According to r2SCAN with HSE06 band edges, interstitial Fe in wurtzite BeO in P63mc (in the growth that favours it most, with chemical potentials relative to the elements of 0 eV for Fe) (remark: a lower state may be missing; not checked against measurements) has a formation energy at the VBM for charge state +1 of 4.31 eV, a formation energy at the VBM for charge state 0 of 10.58 eV, a formation energy at the VBM for charge state -1 of 18.58 eV and a defect formation energy E^f for a mid-gap Fermi level of 9.10 eV.
At the r2SCAN with HSE06 band edges level, B on O's site in rhombohedral LaAlO3 in R-3c (in the growth that favours it most, with chemical potentials relative to the elements of -0.6 eV for B and -5.63 eV for O) (remark: not checked against measurements) shows a formation energy at the VBM for charge state +4 of -7.88 eV, a formation energy at the VBM for charge state +3 of -5.37 eV, a formation energy at the VBM for charge state +2 of -2.04 eV, a formation energy at the VBM for charge state +1 of 1.66 eV, a formation energy at the VBM for charge state 0 of 5.36 eV and a formation energy at the VBM for charge state -1 of 8.94 eV.
According to r2SCAN with HSE06 band edges, P in an interstitial position in B4C in #8 (at the chemical-potential limit giving the lowest formation energy, Δμ(P) = -1.33 eV (elemental reference)) (remark: a lower state may be missing; not checked against measurements) has a formation energy at the VBM for charge state +1 of 6.66 eV.
At the r2SCAN+rVV10 with HSE06 band edges level, a Rh substitutional on Cd in zinc-blende CdTe (growth conditions chosen to minimise the dopant's formation energy, chemical potentials of -0.04 eV (Rh) and -0.26 eV (Cd) referenced to the elements) (remark: not checked against measurements) shows a formation energy at the VBM for charge state +2 of 1.56 eV, a formation energy at the VBM for charge state +1 of 1.58 eV, a formation energy at the VBM for charge state 0 of 1.87 eV, a formation energy at the VBM for charge state -1 of 3.17 eV, a formation energy at the VBM for charge state -2 of 5.33 eV and a defect formation energy E^f for a mid-gap Fermi level of 1.87 eV.
At the r2SCAN with HSE06 band edges level, Co in an interstitial position in MgZnO2 in #26 (ordered alloy, at the chemical-potential limit that minimizes the defect formation energy, μ_Co = 0 eV referenced to the element) (remark: a lower state may be missing; the defect may not keep this charge in a larger cell; an unsure finite-size correction; not checked against measurements) shows a formation energy at the VBM for charge state +4 of -1.38 eV.
According to r2SCAN+rVV10 with HSE06 band edges, Y on Ga's site in GaAlSb2 in P-4m2 (an ordered alloy, in the growth that favours it most, with chemical potentials relative to the elements of -2.4 eV for Y and 0 eV for Ga) (remark: not checked against measurements) has a formation energy at the VBM for charge state +2 of 2.85 eV, a formation energy at the VBM for charge state 0 of 2.15 eV, a formation energy at the VBM for charge state -2 of 5.26 eV and a defect formation energy E^f for a mid-gap Fermi level of 2.15 eV.
According to r2SCAN with HSE06 band edges, an Au substitutional on B in zinc-blende BN (growth conditions chosen to minimise the dopant's formation energy, chemical potentials of 0 eV (Au) and -1.6 eV (B) referenced to the elements) (remark: not converged with the cell's size; the defect may not keep this charge in a larger cell; an unsure finite-size correction; not checked against measurements) has a formation energy at the VBM for charge state +3 of 11.63 eV.
At the r2SCAN with HSE06 band edges level, Ni in an interstitial position in InAl3P4 in #215 (ordered alloy, at the chemical-potential limit that minimizes the defect formation energy, μ_Ni = -0.47 eV referenced to the element) (remark: a lower state may be missing; not checked against measurements) shows a formation energy at the VBM for charge state +2 of 0.44 eV, a formation energy at the VBM for charge state +1 of 0.66 eV, a formation energy at the VBM for charge state 0 of 1.49 eV, a formation energy at the VBM for charge state -2 of 7.13 eV and a defect formation energy E^f for a mid-gap Fermi level of 1.49 eV.
According to r2SCAN with HSE06 band edges, N in an interstitial position in ferroelectric SrBi2Ta2O9 (at the chemical-potential limit giving the lowest formation energy, Δμ(N) = -1.03 eV (elemental reference)) (remark: a lower state may be missing; not checked against measurements) has a formation energy at the VBM for charge state -3 of 12.87 eV and a defect formation energy E^f for a mid-gap Fermi level of 3.70 eV.
At the r2SCAN with HSE06 band edges level, Mo on Ga's site in GaAl3P4 in P-43m (an ordered alloy, in the growth that favours it most, with chemical potentials relative to the elements of -0.47 eV for Mo and -0.1 eV for Ga) (remark: not checked against measurements) shows a formation energy at the VBM for charge state +2 of 1.80 eV, a formation energy at the VBM for charge state +1 of 1.64 eV, a formation energy at the VBM for charge state 0 of 3.11 eV, a formation energy at the VBM for charge state -1 of 5.21 eV, a formation energy at the VBM for charge state -2 of 8.15 eV and a defect formation energy E^f for a mid-gap Fermi level of 2.80 eV.
According to r2SCAN with HSE06 band edges, a Ni substitutional on Nb in ferroelectric LiNbO3 (growth conditions chosen to minimise the dopant's formation energy, chemical potentials of -1.31 eV (Ni) and -7.72 eV (Nb) referenced to the elements) (remark: not checked against measurements) has a formation energy at the VBM for charge state +2 of 0.71 eV, a formation energy at the VBM for charge state +1 of 2.04 eV, a formation energy at the VBM for charge state 0 of 3.70 eV, a formation energy at the VBM for charge state -1 of 5.20 eV, a formation energy at the VBM for charge state -2 of 7.45 eV and a formation energy at the VBM for charge state -3 of 9.72 eV.
At the HSE06 level, a Mn substitutional on Si in zircon-type ZrSiO4 (chemical potentials referenced to the elemental phases) (remark: a hybrid suits this metal reservoir poorly; not checked against measurements) shows a formation energy at the VBM for charge state -2 of 11.92 eV.
At the r2SCAN+rVV10 with HSE06 band edges level, Mn in an interstitial position in 2H-MoSe2 (at the chemical-potential limit giving the lowest formation energy, Δμ(Mn) = -0.85 eV (elemental reference)) (remark: a lower state may be missing; not checked against measurements) shows a formation energy at the VBM for charge state +2 of 0.59 eV, a formation energy at the VBM for charge state +1 of 1.53 eV, a formation energy at the VBM for charge state 0 of 2.77 eV, a formation energy at the VBM for charge state -1 of 4.04 eV and a defect formation energy E^f for a mid-gap Fermi level of 1.98 eV.
At the r2SCAN with HSE06 band edges level, Cl in an interstitial position in Si2CN4 in #41 (at the chemical-potential limit giving the lowest formation energy, Δμ(Cl) = -1.2 eV (elemental reference)) (remark: a lower state may be missing; not checked against measurements) shows a formation energy at the VBM for charge state -2 of 11.01 eV.
According to r2SCAN with HSE06 band edges, a Pt substitutional on Nb in zeta-Nb2O5 (growth conditions chosen to minimise the dopant's formation energy, chemical potentials of 0 eV (Pt) and -7.36 eV (Nb) referenced to the elements) (remark: not checked against measurements) has a formation energy at the VBM for charge state +2 of -0.18 eV, a formation energy at the VBM for charge state +1 of 0.83 eV, a formation energy at the VBM for charge state 0 of 2.13 eV, a formation energy at the VBM for charge state -1 of 3.74 eV and a defect formation energy E^f for a mid-gap Fermi level of 1.71 eV.
According to r2SCAN+rVV10 with HSE06 band edges, an As substitutional on Se in Ge4SeS3 in #2 (atomically ordered alloy, growth limit most favourable to defect formation, arsenic and selenium chemical potentials of -0.16 and -0.48 eV, respectively, measured from the elements) (remark: not checked against measurements) has a formation energy at the VBM for charge state +1 of 1.28 eV, a formation energy at the VBM for charge state 0 of 1.24 eV, a formation energy at the VBM for charge state -1 of 1.38 eV and a defect formation energy E^f for a mid-gap Fermi level of 0.57 eV.